BaCaGa4O8 (Imm2), at 5 GPa | r2SCAN+D3(BJ)-ATM | average high-frequency dielectric constant 3.353 | directionally averaged long-wavelength refractive index 1.831
Cs4TlBr5 (I4), +1% biaxial strain in the (001) plane, other dimensions held | HLE16 | average high-frequency dielectric constant 2.231 | directionally averaged long-wavelength refractive index 1.494 | n_e − n_o 0.000
NaBaAgSnTe3S (P1) | r2SCAN (remark: doubtful) | average high-frequency dielectric constant 6.760 | directionally averaged long-wavelength refractive index 2.600
Zn3AsClI2 (Pm) | PBEsol (remark: doubtful) | average high-frequency dielectric constant 5.915 | directionally averaged long-wavelength refractive index 2.432
CsNaPdH2 (I4mm), under biaxial strain of -1.5% in the (001) plane | r2SCAN+D3(BJ)-ATM (remark: doubtful) | average high-frequency dielectric constant 7.106 | directionally averaged long-wavelength refractive index 2.666
RbLi2YCl6 (R-3) | BLYP | average high-frequency dielectric constant 2.488 | directionally averaged long-wavelength refractive index 1.577 | n_e − n_o -0.093
MgZn5O6 (P3m1) | N12 | average high-frequency dielectric constant 3.941 | directionally averaged long-wavelength refractive index 1.985
Ba2TlO3Br (P4/nmm) | GAM (remark: doubtful) | average high-frequency dielectric constant 4.958 | directionally averaged long-wavelength refractive index 2.227
SnB2O3H2 (P31m) | r2SCAN | average high-frequency dielectric constant 4.081 | directionally averaged long-wavelength refractive index 2.020 | n_e − n_o 0.034
TlRhF6 (R-3) | N12 (remark: doubtful) | average high-frequency dielectric constant 4.920 | directionally averaged long-wavelength refractive index 2.218
Sn2SeS3 (C2) | r2SCAN | average high-frequency dielectric constant 5.311 | directionally averaged long-wavelength refractive index 2.305
CaMg7SeSTe6 (Pm) | PBEsol | average high-frequency dielectric constant 5.308 | directionally averaged long-wavelength refractive index 2.304
MgHfSiO5 (Cc), pressurized to 4 GPa | SOGGA | average high-frequency dielectric constant 3.417 | directionally averaged long-wavelength refractive index 1.849
TeSe3O12 (P2), +3% shear strain between [001] and [010] | PBEsol (remark: doubtful) | average high-frequency dielectric constant 5.065 | directionally averaged long-wavelength refractive index 2.251
KMgPCl6 (P312) | LDA | average high-frequency dielectric constant 3.300 | directionally averaged long-wavelength refractive index 1.817 | n_e − n_o -0.185
RbMgCl3 (Pm-3m) | LDA | average high-frequency dielectric constant 3.022 | directionally averaged long-wavelength refractive index 1.738 | n_e − n_o 0.000
AlInNb2O8 (P2) | r2SCAN+D3(BJ)-ATM | average high-frequency dielectric constant 4.740 | directionally averaged long-wavelength refractive index 2.177
BaGeO3 (R-3) | r2SCAN+D3(BJ) | average high-frequency dielectric constant 3.851 | directionally averaged long-wavelength refractive index 1.962 | n_e − n_o -0.051; vs experimental value: BaGeO3 (hexagonal): refractive index = 1.726 (at 589 nm, greatest principal value)
Ba2SrSc4O9 (R-3m) | PBEsol | average high-frequency dielectric constant 4.674 | directionally averaged long-wavelength refractive index 2.162 | n_e − n_o 0.079
Sn3GeS8 (P1) | r2SCAN | average high-frequency dielectric constant 5.257 | directionally averaged long-wavelength refractive index 2.293
GaAlIn2N4 (Pc) | PBEsol (remark: doubtful) | average high-frequency dielectric constant 6.610 | directionally averaged long-wavelength refractive index 2.571
ScSbSe3 (P21/m) | PBEsol (remark: doubtful) | average high-frequency dielectric constant 13.31 | directionally averaged long-wavelength refractive index 3.648
MgZn5S2Se2Te2 (C2) | PBEsol (remark: doubtful) | average high-frequency dielectric constant 7.170 | directionally averaged long-wavelength refractive index 2.678
Sr4As2ClBr (P2/m), +2% biaxial strain in the (100) plane, other dimensions held | r2SCAN+D4 | average high-frequency dielectric constant 4.949 | directionally averaged long-wavelength refractive index 2.225